Simulation summary

compound	symmetry	case	theory	electronic density of states near the Fermi level (within about 0.4 eV) [states/eV per atom]
Ca<sub>2</sub>Pd<sub>3</sub>Ga	R-3m, No. 166	neutral Vac<sub>Ga</sub>, 24-site supercell	PBEsol	0.368
TiSn3S4Te4	C2/m	P substituting for S, 1 in 12	r2SCAN	0.315
Zr<sub>3</sub>V<sub>2</sub>Ge<sub>3</sub>	P6<sub>3</sub>/mcm, No. 193	-	LDA	0.680
SrPtCuAs<sub>2</sub>	P4/nmm, No. 129	neutral As<sub>i</sub>, 30-site supercell	LDA	0.292